Simulation summary

Compound, Space group, System, Method, Remark, Result
cobalt (Co), Fm-3m, "F atom adsorption on the (111) surface, surface: vicinal (332) (unreconstructed), step: B (close-packed, triangular microfacet), terrace width: 11.3 Å, coverage: 1 F/7.3 Å of step, site: mid-terrace hcp hollow, coordination: 3 Co_terrace", DFT (PBEsol), converged only to about 0.04 eV, ΔΦ relative to the clean surface 0.08 eV
N-for-O substitution in a monoclinic HfO2(010) stack with Mo(110) electrodes on both sides, -, "in m-HfO2, 7.1 Å from the outermost atomic plane of the electrode at interface 1, coordinated by 3 Hf, 9.4×10¹³ cm⁻²", HSE06 hybrid DFT, one site in one model, "equilibrium defect charge state at the electrode's Fermi level -1 e; Bader electrons gained by the electrode from the defect -0.26; shortest bond length of the N atom, to Hf 1.970 Å; Bader charge on N -1.70 e"
"aqueous conversion of [Mn(C3H2O4)(OH)(H2O)3]⁻ (trigonal bipyramidal, sextet, ligand bound by 1 carboxyl O) to [Mn(C3H2O4)(OH)(H2O)]⁻ (tetrahedral, sextet, ligand bound by 2 carboxyl O)", -, "balanced by liquid water; ligand, in any protonation state: malonate", r2SCAN-D4/SMD//B3LYP-D4 with no outer waters, not checked against measurements, standard ΔG at 25 °C -9.3 kJ mol⁻¹
"cation–anion codoped Pca2₁ ZrO2 (La on 3.12% of cation sites, H on 1.56% of anion sites)", -, "at zero stress, single quasirandom Zr31LaO63H supercell without domain walls, tensor axes: 1 long axis, 3 along P (P = 0 in fluorite)", DFT-LDA, not checked against measurements, "33 component of the piezoelectric strain tensor d -3.6 pm/V; 31 component of the piezoelectric strain tensor d -0.8 pm/V; 32 component of the piezoelectric strain tensor d -2.8 pm/V; 15 component of the piezoelectric strain tensor d -2.0 pm/V; 24 component of the piezoelectric strain tensor d 8.5 pm/V; clamped-film piezoelectric coefficient d33,f along c -4.91 pm/V"
amorphous phase of In-Ga-Zn-O with 2:1:2 cation stoichiometry, -, "In atom (bonded to 5 O; 3.10 Å from the defect) at an O vacancy (charge +2; the missing O was bonded to 1 In, 1 Ga and 1 Zn; nearest metals Zn at 2.7 Å, Zn at 2.7 Å, Ga at 2.8 Å, In at 3.1 Å and Ga at 3.6 Å)", r2SCAN meta-GGA, "such values missed their lab check, which had only other elements; a learned potential made the glass; includes a lasting rearrangement of the glass", ¹¹⁵In nuclear quadrupole coupling constant (C_Q) 250 MHz; quadrupole asymmetry parameter η 0.44
"hydrogen interstitial defect in a-In-W-O, In/W = 5/1", -, 165-atom model no. 6, r2SCAN + transition-state theory, "a learned potential made the glass; the activation energy is too high, to judge by measurements on In-Ga-Zn oxides", "E_a(D) of the defect (q = +1, 100–400 °C) 1.26 eV; lg(D_0 / cm² s⁻¹), charge state +1, Arrhenius fit over 100–400 °C -0.5"
AlN (P63mc) with B on 2.78% of the Al sites (1.3×10²¹ cm⁻³), -, "periodic array of neutral dopants, at the undoped r2SCAN lattice, no spin-orbit coupling", r2SCAN meta-GGA, not checked against measurements, "change in VBM energy due to doping, with the host atom cores as reference 0.066 eV; band-unfolding weight of the VBM state 98 %; B contribution to the valence band maximum 0.3 %; CBM shift upon doping, with host-core alignment -0.063 eV; spectral weight retained by the conduction band edge 94 %; boron character of the conduction band edge 2.3 %"
alpha-aluminum trifluoride, R-3c, Pb-on-Al substitution (Pb(Al)), DD-RSH-CAM, "spin-orbit coupling matters here, and is left out; the host's gap may be too wide; this method missed its lab check", transition level ε(0/1+) measured from the VBM 7.90 eV; transition level ε(0/1+) measured down from the CBM 7.63 eV; transition level ε(1−/0) measured from the VBM 8.54 eV; transition level ε(1−/0) measured down from the CBM 6.98 eV
reaction Ru(dmpd)2* → Ru(CH3C(CH2)CHC(CH2)CH2)(dmpd)* + H* on Ru(10-15) precovered with 11.8 H per nm², -, "1.69 nm² cell, dmpd: 2,4-dimethylpentadienyl", optB88-vdW//rev-vdW-DF2, the same calculation in rev-vdW-DF2 missed its lab check on clean surfaces' barriers; an adsorbed state may be short-lived, transition-state energy relative to the adsorbed reactant 0.87 eV
reaction of adsorbed MoCl5 with adsorbed SiCl3 to adsorbed MoCl4 and adsorbed SiCl4 on Mo/Si-terminated tetragonal MoSi2(110), -, -, harmonic transition-state theory on r2SCAN+rVV10//rev-vdW-DF2, the same calculation in rev-vdW-DF2 missed its lab check on barriers, "common logarithm of the rate constant of the forward reaction in s⁻¹ per site, at 200 °C and unit coverages 4.8; common logarithm of the rate constant of the forward reaction in s⁻¹ per site, at 300 °C and unit coverages 6.2; common logarithm of the rate constant of the forward reaction in s⁻¹ per site, at 400 °C and unit coverages 7.3; 300 °C reverse rate constant per site at unit coverages, log10(k/s⁻¹) 4.9"
titanium monosilicide (TiSi), Pnma, Rh in an interstitial position (Rh(i)), RPBE on r2SCAN geometries, not checked against measurements, "dissolution energy of Rh, referenced to bulk Rh 2.43 eV"
BHI2 on Mo(111), -, -, optB88-vdW//rev-vdW-DF2, "the same calculation in rev-vdW-DF2 missed its lab check on binding energies; some starts fell apart, so it may be short-lived", adsorption free energy in the harmonic approximation at 200 °C and 10 Pa 0.03 eV; adsorption free energy in the harmonic approximation at 300 °C and 10 Pa 0.28 eV; adsorption free energy in the harmonic approximation at 400 °C and 10 Pa 0.52 eV
amorphous phase of In-Ga-Zn-O with 2:1:3 cation stoichiometry, -, "O atom (bonded to 3 In at 2.08 to 2.13 Å), quenched structure 5, no defects", HSE06 on r2SCAN geometries, such values missed their lab check; a learned potential made the glass, nuclear quadrupole coupling constant C_Q of ¹⁷O 6.10 MHz
the reaction Rh(acac)(cod)* → Rh(CH3C(O)CHC(CH2)O)(cod)* + H* on Rh(111) precovered with 7.6 O per nm², -, "1.57 nm² cell, acac: acetylacetonate, cod: 1,5-cyclooctadiene", r2SCAN+rVV10//rev-vdW-DF2, "the same calculation in rev-vdW-DF2 missed its lab check on clean surfaces' barriers; the layer has a lower arrangement that the search missed; the layer rearranges into a higher form than its reference, and a lower one may exist; the search may have missed a lower arrangement of the layer; any barrier to entering the layer is left out; the slab's lower magnetic state isn't used", E_TS − E(gas-phase reactant) -1.74 eV
amorphous phase of In-Ga-Zn-O with 2:1:1 cation stoichiometry, -, "O atom (bonded to 1 In, 1 Ga and 2 Zn; 2.74 Å from the defect) at an O vacancy with one H 2.2 Å away (charge -1; as H on metal; the missing O was bonded to 1 In and 2 Ga; the metals nearest to the vacant site are Ga at 1.0 Å, Ga at 1.8 Å, In at 2.7 Å, In at 3.0 Å and Zn at 3.4 Å)", LAK on r2SCAN geometries, "such values missed their lab check; a learned potential made the glass; metals trap two of the electrons, and in HSE06 such forms are almost never as stable as charge +1", nuclear quadrupole coupling constant C_Q of ¹⁷O 2.93 MHz
amorphous Ga-Zn oxide (Ga:Zn = 1:2), -, "O atom (bonded to 2 Ga and 1 Zn; 2.74 Å from the defect) at an O vacancy (charge +2; the missing O was bonded to 1 Ga and 2 Zn; nearest metals Zn at 1.7 Å, Ga at 2.6 Å, Zn at 3.1 Å, Zn at 3.2 Å and Ga at 3.3 Å)", r2SCAN meta-GGA, such values missed their lab check; a learned potential made the glass, nuclear quadrupole coupling constant C_Q of ¹⁷O 3.21 MHz; quadrupole asymmetry parameter η 0.84